Calculated properties

| Crystal | Case | Theory | Remark | ε(+5/+3) − E_VBM, a-InGaZnO4 [eV] | ε(+5/+1) − E_VBM, a-InGaZnO4 [eV] |
|---|---|---|---|---|---|
| near-interface C_O with added F in a-SiO2/a-InGaZnO4 (model 2) | 1.9 Å into the amorphous InGaZnO4 from interface 1 | HISS | one site in one model; one charge is only metastable; the glass itself may hold the carrier; includes a wider rearrangement of the stack; an unsure charge correction; its depth differs with its charge; the same calculation in HSE06 missed its lab check | 4.37 | 3.83 |